Calculated properties

Task: estimate the HSE06-D3(BJ)//r²SCAN+rVV10 result for the reaction Al(OH)* + F* + H2O(g) → Al(OH)2* + HF(g) at a top Al atom (originally bonded to 3 O and 3 F) on α-Al₂O₃(0001) slab with a fluorinated surface holding 15.3 F per nm² (periodic surface cell, 1.37 nm² in area) (remark: not checked against measurements).
Answer: ligand uptake energy (negative = exothermic) 0.24 eV